{"formula": "bare amorphous InGaZnO4 substrate", "case": "surface Zn atom (bonded to 3 O, and to N of the adsorbate; 1.5 Å below the adsorbate-free surface's top heavy atom) beside intact adsorbed Zr(NMe2)4, coverage 0.86 × 10¹⁴ cm⁻²", "xc": "r2SCAN ΔSCF on r2SCAN+rVV10 geometries", "remark": "its lab check passed, but had no case like this; one small patch, and a learned potential made the glass; partly dissociated, with a bond stretched by over 18%; its calibration, in a metal, may not carry over", "Zn 2p3/2 XPS peak position on a binding-energy scale zeroed at the adsorbate-free surface's vacuum level and calibrated with one measured line [eV]": 1027.45}